Simulation summary

1. coherent, periodic (111) multilayer of perovskite-phase SrTiO3 and CaTiO3, period of 2 + 2 cation planes, relaxed to zero stress, space group P1, axes apc ≤ bpc ≤ cpc: r2SCAN+rVV10 (remark: not checked against measurements; functionals disagree on whether it's polar; the cell is polar, so this may be a frozen ferroelectric's response; omits the quantum motion that keeps real SrTiO3 non-polar) ionic polarization calculated from formal charges 2.8 μC cm⁻²